{"formula": "reaction acac* → CH3C(O)CHC(CH2)O* + H* on Al-terminated θ-CuAl2(001)", "case": "acac: acetylacetonate", "xc": "rev-vdW-DF2", "remark": "the surface itself rearranges", "C–H distance in the transition state, breaking bond [angstrom]": 1.75, "transition-state imaginary-mode wavenumber with immobile slab atoms, sign dropped [1/cm]": 772, "net Bader charge on the adsorbate in the activated complex [e]": -3.31, "ZPVE correction to the forward barrier height [eV]": -0.20}
{"formula": "CH3NC* dissociation to CH2NC* + H* at the (111) surface of rhodium", "xc": "rev-vdW-DF2", "C–H distance in the transition state, breaking bond [angstrom]": 1.55, "transition-state imaginary-mode wavenumber with immobile slab atoms, sign dropped [1/cm]": 906, "net Bader charge on the adsorbate in the activated complex [e]": -0.39, "ZPVE correction to the forward barrier height [eV]": -0.14}
{"formula": "the reaction Mo((CH3)3CN)2(N(CH3)2)2* + O* → Mo(CH3C(CH2)(CH3)N)((CH3)3CN)(N(CH3)2)2* + OH* on Mo(111)", "xc": "rev-vdW-DF2", "C–H distance in the transition state, breaking bond [angstrom]": 1.45, "H-O separation at the saddle point for the nascent bond [angstrom]": 1.24, "transition-state imaginary-mode wavenumber with immobile slab atoms, sign dropped [1/cm]": 1381, "net Bader charge on the adsorbate in the activated complex [e]": -2.99, "ZPVE correction to the forward barrier height [eV]": -0.17}
{"formula": "*CH3C → *CH2C + *H on NiSi2(111) (Si-terminated)", "xc": "rev-vdW-DF2", "C–H distance in the transition state, breaking bond [angstrom]": 1.61, "transition-state imaginary-mode wavenumber with immobile slab atoms, sign dropped [1/cm]": 972, "net Bader charge on the adsorbate in the activated complex [e]": -1.63, "ZPVE correction to the forward barrier height [eV]": -0.17}
{"formula": "reaction Ti(N(CH3)2)* → Ti(CH3NCH2)* + H* on Si-terminated TiSi(210) (axes b < c < a)", "xc": "rev-vdW-DF2", "remark": "the barrier may be too low, as DFT didn't follow the whole path", "C–H distance in the transition state, breaking bond [angstrom]": 1.53, "transition-state imaginary-mode wavenumber with immobile slab atoms, sign dropped [1/cm]": 1053, "net Bader charge on the adsorbate in the activated complex [e]": 0.26, "ZPVE correction to the forward barrier height [eV]": -0.15}
{"formula": "CHCHCHCCHCHO* + O* → CHCHCHCCHCO* + OH* on Ir(111)", "xc": "rev-vdW-DF2", "C–H distance in the transition state, breaking bond [angstrom]": 1.50, "H-O separation at the saddle point for the nascent bond [angstrom]": 1.12, "transition-state imaginary-mode wavenumber with immobile slab atoms, sign dropped [1/cm]": 838, "net Bader charge on the adsorbate in the activated complex [e]": -1.34, "ZPVE correction to the forward barrier height [eV]": -0.17}
{"formula": "breakup of surface-bound CH3CH2CH into an adsorbed CH3CH2C fragment and one hydrogen adatom on the scandium/silicon-terminated (010) face of ScSi (c the shortest axis, b the longest)", "xc": "rev-vdW-DF2", "remark": "the program warned about an electronic state", "C–H distance in the transition state, breaking bond [angstrom]": 1.61, "transition-state imaginary-mode wavenumber with immobile slab atoms, sign dropped [1/cm]": 1026, "net Bader charge on the adsorbate in the activated complex [e]": -1.89, "ZPVE correction to the forward barrier height [eV]": -0.14}
{"formula": "Ru(CH2CHCHCH2)* + O* → Ru(CH2CHCHCH)* + OH* on Ru(0001)", "xc": "rev-vdW-DF2", "C–H distance in the transition state, breaking bond [angstrom]": 1.55, "H-O separation at the saddle point for the nascent bond [angstrom]": 1.28, "transition-state imaginary-mode wavenumber with immobile slab atoms, sign dropped [1/cm]": 1598, "net Bader charge on the adsorbate in the activated complex [e]": -0.92, "ZPVE correction to the forward barrier height [eV]": -0.14}
{"formula": "loss of one H atom from adsorbed Sc(C2H5)Br2 to the Al/Sc-terminated Al3Sc(111) surface, leaving Sc(C2H4)Br2* and H*", "xc": "rev-vdW-DF2", "remark": "the barrier may be too low, as DFT didn't follow the whole path", "C–H distance in the transition state, breaking bond [angstrom]": 1.65, "transition-state imaginary-mode wavenumber with immobile slab atoms, sign dropped [1/cm]": 779, "net Bader charge on the adsorbate in the activated complex [e]": -0.61, "ZPVE correction to the forward barrier height [eV]": -0.15}
{"formula": "CH2CHC* ⟶ CHCHC* + H* at the Ni-terminated (100) facet of δ-phase Ni2Si (lattice constants b < a < c)", "xc": "rev-vdW-DF2", "C–H distance in the transition state, breaking bond [angstrom]": 1.84, "transition-state imaginary-mode wavenumber with immobile slab atoms, sign dropped [1/cm]": 685, "net Bader charge on the adsorbate in the activated complex [e]": -1.26, "ZPVE correction to the forward barrier height [eV]": -0.15}
{"formula": "loss of one H atom from adsorbed CH3N(CH)CCH2 to the Al/Co-terminated CoAl(110) surface, leaving CH3N(CH)CCH* and H*", "xc": "rev-vdW-DF2", "C–H distance in the transition state, breaking bond [angstrom]": 1.60, "transition-state imaginary-mode wavenumber with immobile slab atoms, sign dropped [1/cm]": 726, "net Bader charge on the adsorbate in the activated complex [e]": -1.41, "ZPVE correction to the forward barrier height [eV]": -0.13}
{"formula": "reaction iPr-amd* → CH3CH(CH3)NC(CH3)NC(CH3)CH3* + H* on Co/Si-terminated CoSi(100)", "case": "iPr-amd: N,N'-diisopropylacetamidinate", "xc": "rev-vdW-DF2", "C–H distance in the transition state, breaking bond [angstrom]": 1.60, "transition-state imaginary-mode wavenumber with immobile slab atoms, sign dropped [1/cm]": 708, "net Bader charge on the adsorbate in the activated complex [e]": -0.87, "ZPVE correction to the forward barrier height [eV]": -0.16}
{"formula": "*CH3O → *HCHO + *H on C54-TiSi2(111) (Si-terminated)", "xc": "rev-vdW-DF2", "C–H distance in the transition state, breaking bond [angstrom]": 1.79, "transition-state imaginary-mode wavenumber with immobile slab atoms, sign dropped [1/cm]": 473, "net Bader charge on the adsorbate in the activated complex [e]": -1.45, "ZPVE correction to the forward barrier height [eV]": -0.17}
{"formula": "CH3C(O)O* + O* → CH2C(O)O* + OH* on Co(0001)", "xc": "rev-vdW-DF2", "C–H distance in the transition state, breaking bond [angstrom]": 1.71, "H-O separation at the saddle point for the nascent bond [angstrom]": 1.07, "transition-state imaginary-mode wavenumber with immobile slab atoms, sign dropped [1/cm]": 137, "net Bader charge on the adsorbate in the activated complex [e]": -1.65, "ZPVE correction to the forward barrier height [eV]": -0.11}
{"formula": "reaction MoCp2* → Mo(cyclo[CCHCHCHCH])(Cp)* + H* on Mo/N-terminated β-Mo2N(001)", "xc": "rev-vdW-DF2", "C–H distance in the transition state, breaking bond [angstrom]": 1.45, "transition-state imaginary-mode wavenumber with immobile slab atoms, sign dropped [1/cm]": 657, "net Bader charge on the adsorbate in the activated complex [e]": -1.05, "ZPVE correction to the forward barrier height [eV]": -0.19}
{"formula": "dissociation of C2H6* into C2H5* and H* on Si-terminated hexagonal MoSi2(10-11)", "xc": "rev-vdW-DF2", "C–H distance in the transition state, breaking bond [angstrom]": 1.65, "transition-state imaginary-mode wavenumber with immobile slab atoms, sign dropped [1/cm]": 636, "net Bader charge on the adsorbate in the activated complex [e]": -0.46, "ZPVE correction to the forward barrier height [eV]": -0.15}
{"formula": "the reaction CH2NH2* → CHNH2* + H* on Ni/Si-terminated NiSi(111)", "xc": "rev-vdW-DF2", "C–H distance in the transition state, breaking bond [angstrom]": 1.94, "transition-state imaginary-mode wavenumber with immobile slab atoms, sign dropped [1/cm]": 192, "net Bader charge on the adsorbate in the activated complex [e]": -0.80, "ZPVE correction to the forward barrier height [eV]": -0.19}
{"formula": "the reaction CH3CHCH* → CH3CCH* + H* on N-terminated ε-TaN(10-11)", "xc": "rev-vdW-DF2", "C–H distance in the transition state, breaking bond [angstrom]": 1.70, "transition-state imaginary-mode wavenumber with immobile slab atoms, sign dropped [1/cm]": 554, "net Bader charge on the adsorbate in the activated complex [e]": -1.25, "ZPVE correction to the forward barrier height [eV]": -0.10}
{"formula": "the reaction cyclo[C(CHCH3)CHCHCHCH]* → cyclo[C(CHCH2)CHCHCHCH]* + H* on Al-terminated RuAl(100)", "xc": "rev-vdW-DF2", "C–H distance in the transition state, breaking bond [angstrom]": 1.92, "transition-state imaginary-mode wavenumber with immobile slab atoms, sign dropped [1/cm]": 384, "net Bader charge on the adsorbate in the activated complex [e]": -1.61, "ZPVE correction to the forward barrier height [eV]": -0.15}
{"formula": "CH3CH2CH2C* dissociation to CH3CH2CHC* + H* at the (111) surface of platinum", "xc": "rev-vdW-DF2", "C–H distance in the transition state, breaking bond [angstrom]": 1.62, "transition-state imaginary-mode wavenumber with immobile slab atoms, sign dropped [1/cm]": 698, "net Bader charge on the adsorbate in the activated complex [e]": 0.04, "ZPVE correction to the forward barrier height [eV]": -0.14}
{"formula": "loss of one H atom from adsorbed CH3CCHCCH3 to the Al/Rh-terminated RhAl(110) surface, leaving CH3CCHCCH2* and H*", "xc": "rev-vdW-DF2", "C–H distance in the transition state, breaking bond [angstrom]": 1.60, "transition-state imaginary-mode wavenumber with immobile slab atoms, sign dropped [1/cm]": 791, "net Bader charge on the adsorbate in the activated complex [e]": -1.49, "ZPVE correction to the forward barrier height [eV]": -0.14}
{"formula": "*CH3NH → *CH2NH + *H on CoSi2(111) (Si-terminated)", "xc": "rev-vdW-DF2", "C–H distance in the transition state, breaking bond [angstrom]": 1.80, "transition-state imaginary-mode wavenumber with immobile slab atoms, sign dropped [1/cm]": 494, "net Bader charge on the adsorbate in the activated complex [e]": -0.81, "ZPVE correction to the forward barrier height [eV]": -0.18}
{"formula": "CH2CC* dissociation to CHCC* + H* at the (110) surface of tungsten", "xc": "rev-vdW-DF2", "C–H distance in the transition state, breaking bond [angstrom]": 1.43, "transition-state imaginary-mode wavenumber with immobile slab atoms, sign dropped [1/cm]": 1007, "net Bader charge on the adsorbate in the activated complex [e]": -1.83, "ZPVE correction to the forward barrier height [eV]": -0.17}
{"formula": "the reaction hfac* + O* → CF3C(O)CC(CF3)O* + OH* on Cu(111)", "case": "hfac: hexafluoroacetylacetonate", "xc": "rev-vdW-DF2", "C–H distance in the transition state, breaking bond [angstrom]": 1.35, "H-O separation at the saddle point for the nascent bond [angstrom]": 1.30, "transition-state imaginary-mode wavenumber with immobile slab atoms, sign dropped [1/cm]": 1216, "net Bader charge on the adsorbate in the activated complex [e]": -1.65, "ZPVE correction to the forward barrier height [eV]": -0.16}
{"formula": "CH3CH(CH3)NCH* dissociation to CH3CH(CH3)NC* + H* at the (111) surface of nickel", "xc": "rev-vdW-DF2", "C–H distance in the transition state, breaking bond [angstrom]": 1.55, "transition-state imaginary-mode wavenumber with immobile slab atoms, sign dropped [1/cm]": 724, "net Bader charge on the adsorbate in the activated complex [e]": -0.42, "ZPVE correction to the forward barrier height [eV]": -0.16}
{"formula": "dissociation of adsorbed CH3C(CH)CH3 into adsorbed CH3C(C)CH3 and an adsorbed H atom on Al-terminated γ-TiAl(110)", "xc": "rev-vdW-DF2", "C–H distance in the transition state, breaking bond [angstrom]": 1.64, "transition-state imaginary-mode wavenumber with immobile slab atoms, sign dropped [1/cm]": 923, "net Bader charge on the adsorbate in the activated complex [e]": -2.25, "ZPVE correction to the forward barrier height [eV]": -0.15}
{"formula": "CH2CC* dissociation to CHCC* + H* on Si-terminated IrSi(011) (cell axes ordered b < a < c)", "xc": "rev-vdW-DF2", "C–H distance in the transition state, breaking bond [angstrom]": 1.52, "transition-state imaginary-mode wavenumber with immobile slab atoms, sign dropped [1/cm]": 1038, "net Bader charge on the adsorbate in the activated complex [e]": -1.27, "ZPVE correction to the forward barrier height [eV]": -0.21}
{"formula": "dissociation of CHNH2* into CNH2* and H* on the Si-terminated HfSi(210) surface (lattice parameters b < c < a)", "xc": "rev-vdW-DF2", "C–H distance in the transition state, breaking bond [angstrom]": 1.72, "transition-state imaginary-mode wavenumber with immobile slab atoms, sign dropped [1/cm]": 970, "net Bader charge on the adsorbate in the activated complex [e]": -1.43, "ZPVE correction to the forward barrier height [eV]": -0.15}